DFT results

Q: What does r²SCAN give for Mg3Rh3CuGa2 [P-62m]?
A: The plasma frequency is 4.97 eV, the rms Fermi velocity is 6.90 ×10⁵ m/s, the resistivity times mean free path is 14.3 ×10⁻¹⁶ Ω m², the lowest plasma frequency is 4.35 eV, the highest plasma frequency is 5.25 eV and the resistivity times mean free path along best axis is 13.7 ×10⁻¹⁶ Ω m².